thermal ALD of NiSi2 on Si-terminated NiSi2(111) from NiCp(NO), then SiH3CH3, doses: 10 Pa for 2 s then 100 Pa for 10 s, with 5 s purges | a mean-field microkinetic model on RPBE//rev-vdW-DF2 (worse than guessing on published processes) (remark: this model missed its lab check; growth from the precursor alone may be false; the model has no sink for the precursor's carbon, so any that stays limits growth; saturation is unsure, as dense layers rebuild the surface; no growth of NiSi2, with solid C favoured; that may be false, as this functional puts deposition too far uphill; not yet steady) | net Ni deposition per ALD cycle at 400 °C: 0.0051 atoms/nm² | net Si deposition per ALD cycle at 400 °C: 0.00 atoms/nm²
thermally driven atomic layer deposition of NiSi on (111)-oriented, Ni/Si-terminated NiSi via successive Ni(acac)2, Si2Cl6 and H2 doses, doses: 10 Pa for 2 s then 100 Pa for 10 s then 100 Pa for 10 s, with 5 s purges, acac: acetylacetonate | a mean-field microkinetic model on optB88-vdW//rev-vdW-DF2 (worse than guessing on published processes) (remark: this model missed its lab check; growth from the precursor alone may be false; the model has no sink for the precursor's carbon, so any that stays limits growth; saturation is unsure, as dense layers rebuild the surface; no growth of NiSi, with solid C favoured; that may be false, as this functional puts deposition too far uphill; not yet steady) | net Ni deposition per ALD cycle at 200 °C: 0.00 atoms/nm² | net Si deposition per ALD cycle at 200 °C: 0.00 atoms/nm²
thermal ALD of Ni2Si on Ni-terminated δ-Ni2Si(100) (axes b < a < c) from Ni(tmeda)Cl2, then SiH2Cl2, doses: 10 Pa for 2 s then 100 Pa for 10 s, with 5 s purges, tmeda: tetramethylethylenediamine | a mean-field microkinetic model on RPBE//rev-vdW-DF2 (worse than guessing on published processes) (remark: this model missed its lab check; growth from the precursor alone may be false; the model has no sink for the precursor's carbon, so any that stays limits growth; some by-products' volatility is assumed; the precursor may be bound too weakly, as this method favours another spin; saturation is unsure, as dense layers rebuild the surface; self-limited growth, off the film's composition; the amount may depend on the film's assumed reach) | net Ni deposition per ALD cycle at 400 °C: 17 atoms/nm² | net Si deposition per ALD cycle at 400 °C: 29 atoms/nm²